Ir2TiZrCa (space group I-4m2) was studied in r²SCAN, where its formation energy equals -0.76 eV per atom.
Au3Ag7 (space group C2/m) was studied in r²SCAN, where its formation energy equals -0.06 eV per atom.